First-principles data

Q: What does r2SCAN meta-GGA give for Ba2InSbO6 (Fm-3m)?
A: The least direct gap in r2SCAN, from whose bands the model starts is 1.75 eV.

Q: What does r2SCAN+rVV10 give for CN2Pb3S2 (C2/m)?
A: The formation energy is -0.29 eV per atom.